Calculated properties

Calculations on tetragonal ADA (NH6AsO4) with DFT-r2SCAN yield a theoretical density of 2.40 g/cm^3. As measured, it has a density of 2.311 g/cm³ (298 K).

With r2SCAN+U+rVV10, we obtain for K2NiBr6 in Fm-3m a N_3d(EF) of Ni in states/(eV·Ni atom) of 0.18 and a N_4p(EF) of Br in states/(eV·Br atom) of 0.71.

With r2SCAN+rVV10, we obtain for P2S7 in P-1 a P 3p orbital occupancy per atom of 2.8, a S 3p orbital occupancy per atom of 4.3 and a centroid of the occupied S 3p PDOS (E_VBM = 0) of -2.80 eV.

Calculations on PdPt2Bi4 in C2/m with r2SCAN+rVV10 yield an Im ε_inter at ħω = 3 eV of 11 and an Im ε_inter at ħω = 5 eV of 6.2.